Calculated properties

According to r²SCAN+U, Mn2CoSr3O9 in C2/m has a nearest neighbours (Mn–O) of 1.86 Å, a nearest neighbours (Co–O) of 1.95 Å and a nearest neighbours (Sr–O) of 2.70 Å.

At the r2SCAN meta-GGA level, rutile hafnium oxide shows a nearest neighbours (Hf–O) of 2.09 Å.

According to r2SCAN meta-GGA, Ir2NbTaGe2 in Pm has a nearest neighbours (Ir–Ge) of 2.58 Å, a nearest neighbours (Nb–Ir) of 2.59 Å and a nearest neighbours (Ta–Ir) of 2.59 Å.

At the r2SCAN meta-GGA level, ZnRbCs2F6 in Fm-3m shows a nearest neighbours (Zn–F) of 1.94 Å, a nearest neighbours (Rb–F) of 2.64 Å and a nearest neighbours (Cs–F) of 3.26 Å.

At the r²SCAN+U level, Tl2CuNp3O12 in P-1 shows a nearest neighbours (Np–O) of 1.82 Å, a nearest neighbours (Cu–O) of 1.92 Å and a nearest neighbours (Tl–O) of 2.74 Å.

At the r²SCAN+rVV10 level, Fr2HgSe in Fm-3m shows a nearest neighbours (Fr–Hg) of 3.74 Å and a nearest neighbours (Fr–Se) of 3.74 Å.

According to r2SCAN meta-GGA, AuCu4Pd7 in P-3m1 has a nearest neighbours (Cu–Cu) of 2.51 Å, a nearest neighbours (Pd–Cu) of 2.53 Å, a nearest neighbours (Pd–Pd) of 2.65 Å and a nearest neighbours (Pd–Au) of 2.66 Å.

According to r²SCAN+rVV10, InNiTe2 in I-42d has a nearest neighbours (Ni–Te) of 2.48 Å and a nearest neighbours (In–Te) of 2.84 Å.

At the r²SCAN+rVV10 level, SnTl2GeBr6 in P2_1/c shows a nearest neighbours (Ge–Br) of 2.78 Å, a nearest neighbours (Sn–Br) of 2.93 Å and a nearest neighbours (Tl–Br) of 3.29 Å.

According to r2SCAN meta-GGA, Ir3MnV2 in Cmmm has a nearest neighbours (V–Ir) of 2.64 Å and a nearest neighbours (Mn–Ir) of 2.65 Å.

According to r²SCAN+rVV10, Na2TlAsCl6 in R3 has a nearest neighbours (As–Cl) of 2.47 Å, a nearest neighbours (Na–Cl) of 2.73 Å and a nearest neighbours (Tl–Cl) of 3.06 Å.

At the r²SCAN+rVV10 level, AcSmRb2Te4 in P2/m shows a nearest neighbours (Sm–Te) of 3.17 Å, a nearest neighbours (Ac–Te) of 3.31 Å and a nearest neighbours (Rb–Te) of 3.60 Å.

At the r2SCAN meta-GGA level, Pd6CrMg in P4/mmm shows a nearest neighbours (Cr–Pd) of 2.74 Å, a nearest neighbours (Pd–Pd) of 2.74 Å and a nearest neighbours (Mg–Pd) of 2.76 Å.

According to r2SCAN meta-GGA, ScIrGa5 in P4/mmm has a nearest neighbours (Ir–Ga) of 2.52 Å, a nearest neighbours (Ga–Ga) of 2.73 Å and a nearest neighbours (Sc–Ga) of 2.88 Å.

According to r2SCAN meta-GGA, GaFe8Ge2 in Immm has a nearest neighbours (Fe–Ge) of 2.46 Å, a nearest neighbours (Fe–Fe) of 2.52 Å and a nearest neighbours (Fe–Ga) of 2.53 Å.

At the r2SCAN meta-GGA level, Mg3ZnO4 in Cmmm shows a nearest neighbours (Mg–O) of 2.09 Å and a nearest neighbours (Zn–O) of 2.13 Å.

According to r2SCAN meta-GGA, CuBSe2 in Pna2_1 has a nearest neighbours (B–Se) of 2.06 Å and a nearest neighbours (Cu–Se) of 2.36 Å.

According to r2SCAN meta-GGA, NbNa7P4 in Pmn2_1 has a nearest neighbours (Nb–P) of 2.39 Å and a nearest neighbours (Na–P) of 2.79 Å.

At the r²SCAN+rVV10 level, Bi4Au3 in C2/m shows a nearest neighbours (Au–Au) of 2.77 Å and a nearest neighbours (Au–Bi) of 2.82 Å.

According to r2SCAN meta-GGA, SrRh3 in R-3m has a nearest neighbours (Rh–Rh) of 2.58 Å and a nearest neighbours (Sr–Rh) of 3.11 Å.

According to r2SCAN meta-GGA, Mn2NiCuSb2 in R3m has a nearest neighbours (Mn–Ni) of 2.52 Å, a nearest neighbours (Ni–Sb) of 2.56 Å and a nearest neighbours (Mn–Cu) of 2.61 Å.

At the r2SCAN meta-GGA level, Zr3Hf6O in Cmc2_1 shows a nearest neighbours (Hf–O) of 2.24 Å, a nearest neighbours (Zr–O) of 2.29 Å and a nearest neighbours (Hf–Zr) of 3.13 Å.

At the r2SCAN meta-GGA level, ZnPtMn2 in F-43m shows a nearest neighbours (Mn–Mn) of 2.66 Å, a nearest neighbours (Mn–Pt) of 2.66 Å and a nearest neighbours (Mn–Zn) of 2.66 Å.

At the r²SCAN+rVV10 level, InBa2AsTe5 in Cmc2_1 shows a nearest neighbours (As–Te) of 2.65 Å, a nearest neighbours (In–Te) of 2.76 Å and a nearest neighbours (Ba–Te) of 3.44 Å.

At the r2SCAN meta-GGA level, Ru5Hf2MgB2 in P4/mbm shows a nearest neighbours (Ru–B) of 2.18 Å, a nearest neighbours (Hf–B) of 2.63 Å and a nearest neighbours (Mg–Ru) of 2.65 Å.

At the r2SCAN meta-GGA level, zeta phase Zn13Fe shows a nearest neighbours (Fe–Zn) of 2.51 Å and a nearest neighbours (Zn–Zn) of 2.52 Å.

According to r2SCAN meta-GGA, PdCoTiZr in P4mm has a nearest neighbours (Ti–Co) of 2.53 Å, a nearest neighbours (Ti–Pd) of 2.67 Å and a nearest neighbours (Zr–Co) of 2.82 Å.

According to r2SCAN meta-GGA, TiPd5Sn in P4/mmm has a nearest neighbours (Pd–Sn) of 2.69 Å, a nearest neighbours (Pd–Pd) of 2.73 Å and a nearest neighbours (Ti–Pd) of 2.73 Å.

According to r2SCAN meta-GGA, PbRu2Th2 in Cmmm has a nearest neighbours (Ru–Pb) of 2.80 Å and a nearest neighbours (Th–Ru) of 2.80 Å.

At the r²SCAN+rVV10 level, K6NbAs3O in P213 shows a nearest neighbours (Nb–O) of 1.82 Å, a nearest neighbours (Nb–As) of 2.51 Å, a nearest neighbours (K–O) of 2.69 Å, a nearest neighbours (K–As) of 3.17 Å and a nearest neighbours (K–K) of 3.29 Å.

At the r2SCAN meta-GGA level, MnTa2B2 in P4/mbm shows a nearest neighbours (B–B) of 1.86 Å, a nearest neighbours (Mn–B) of 2.35 Å and a nearest neighbours (Ta–B) of 2.38 Å.

According to r²SCAN+rVV10, C11H6ClO3P in P-1 has a nearest neighbours (C–H) of 1.08 Å, a nearest neighbours (C–O) of 1.20 Å, a nearest neighbours (C–C) of 1.37 Å, a nearest neighbours (P–O) of 1.61 Å and a nearest neighbours (P–Cl) of 2.12 Å.